First-principles data

FeAl₃N₄ (space group P3m1, trigonal)
functional: r²SCAN
shear modulus: 109 GPa
Young's modulus: 278 GPa

MgNiMnO4 (space group Pmma)
functional: r²SCAN+U
formation energy: -2.05 eV/atom

Sr₂LaTaO₆ (space group Pc, monoclinic)
functional: r²SCAN
magnetic moment: 0.00 μB/atom

GeRuSiO6 (space group P1)
functional: r²SCAN
volume: 11.2 Å³/atom